Formula, Space group, Functional, Remark, Result
CsBiN, C2/m, PET-OMat-S (machine-learned potential), doubtful: it relaxed to a cell whose proportions differ from the given one's by over 8%, lowest optical phonon at the zone centre (negative if imaginary) -47.58 cm⁻¹
MnPt2Zn8, Immm, PBEsol, not the ground state, lowest optical phonon at the zone centre (negative if imaginary) 29.02 cm⁻¹
Hg2ZnTe3, Cc, Stillinger-Weber (force field), -, lowest optical phonon at the zone centre (negative if imaginary) 42.42 cm⁻¹
ordered Cd0.2Hg0.8Se0.4Te0.6, I-4m2, MACE-MPA-0 (machine-learned potential), -, lowest optical phonon at the zone centre (negative if imaginary) 21.74 cm⁻¹
NaAgCdSe2, P3m1, PBEsol, -, lowest optical phonon at the zone centre (negative if imaginary) 37.12 cm⁻¹
Ba2MgAsSb, Cmc21, PET-MAD-S 1.6 (machine-learned potential), -, lowest optical phonon at the zone centre (negative if imaginary) 55.08 cm⁻¹
Mg2Rh, Cmcm, PET-OMAD-S (machine-learned potential), -, lowest optical phonon at the zone centre (negative if imaginary) 67.47 cm⁻¹
Bi2Sb4Se4Te5, Cm, PET-OMAD-S+D3(BJ) (machine-learned potential), -, lowest optical phonon at the zone centre (negative if imaginary) 39.82 cm⁻¹
CoNi2Cu, R-3m, PET-OMat-S (machine-learned potential), -, lowest optical phonon at the zone centre (negative if imaginary) 97.06 cm⁻¹
Y4SiSe3, I4/mmm, MACE-MPA-0 (machine-learned potential), -, lowest optical phonon at the zone centre (negative if imaginary) 79.73 cm⁻¹
FePd2Cu, I4/mmm, EAM (force field), -, lowest optical phonon at the zone centre (negative if imaginary) 128.7 cm⁻¹
SrCaAg, I4mm, PET-OMat-S (machine-learned potential), -, lowest optical phonon at the zone centre (negative if imaginary) 74.09 cm⁻¹
Ba5Ga, P4/mmm, PBEsol, -, lowest optical phonon at the zone centre (negative if imaginary) 23.54 cm⁻¹
HfTa2MoC3, R3m, SevenNet-l3i5 (machine-learned potential), -, lowest optical phonon at the zone centre (negative if imaginary) 67.09 cm⁻¹
Au3Ag4In2, C2/m, PBEsol, -, lowest optical phonon at the zone centre (negative if imaginary) 49.58 cm⁻¹
Ru2Ni2Cu, I4/mmm, PET-OMat-S (machine-learned potential), -, lowest optical phonon at the zone centre (negative if imaginary) 121.0 cm⁻¹
Ca2Zr3O8, C2/m, PBEsol, -, lowest optical phonon at the zone centre (negative if imaginary) 106.0 cm⁻¹; mean electronic relative permittivity 4.034; long-wavelength refractive index (mean over directions) 2.009
VPd3, P63/mmc, SevenNet-l3i5 (machine-learned potential), -, lowest optical phonon at the zone centre (negative if imaginary) 46.49 cm⁻¹
ordered In0.25Al0.75P0.5Sb0.5, R3m, PET-MAD-S 1.6 (machine-learned potential), -, lowest optical phonon at the zone centre (negative if imaginary) 38.86 cm⁻¹
Ba2Nb2O7, C2/m, PBEsol, -, lowest optical phonon at the zone centre (negative if imaginary) 58.49 cm⁻¹
Sc3Pt4In, R-3m, PET-OMat-S (machine-learned potential), -, lowest optical phonon at the zone centre (negative if imaginary) 38.36 cm⁻¹
CdZn2Te3, Cmc21, PET-OMat-S (machine-learned potential), -, lowest optical phonon at the zone centre (negative if imaginary) 34.98 cm⁻¹
LaRuNAs, P4/nmm, PBEsol, -, lowest optical phonon at the zone centre (negative if imaginary) 84.26 cm⁻¹
Sc6ZnTe2, P-62m, PBEsol, -, lowest optical phonon at the zone centre (negative if imaginary) 85.08 cm⁻¹